compound & method & remark & log10(kd/s⁻¹) for desorption at 200 °C & log10(kd/s⁻¹) for desorption at 300 °C & log10(kd/s⁻¹) for desorption at 400 °C \\
\hline
MoOBr3/Mo(321) & detailed balance with unit sticking on RPBE//rev-vdW-DF2 & the same calculation in rev-vdW-DF2 missed its lab check on binding energies; some starts fell apart, so it may be short-lived & -30.2 & -21.6 & -15.6 \\